## AgCuO2 (space group Pmmm)
DFT (PBEsol) results
heat of formation: -0.39 eV atom⁻¹

## LiSrP (space group #187), (11-20) biaxial strain, ε = -1.2%
HSE06 hybrid DFT results
lattice parameter along the a axis: 4.238 Å
lattice parameter c: 4.189 Å
mass per unit volume: 3.173 g/cm3
average nearest-neighbor distance ⟨dNN⟩: 2.696 Å
shortest center-to-vertex distance in the Sr coordination polyhedron: 3.205 Å
distance from strontium to the furthest atom in its first coordination sphere: 3.240 Å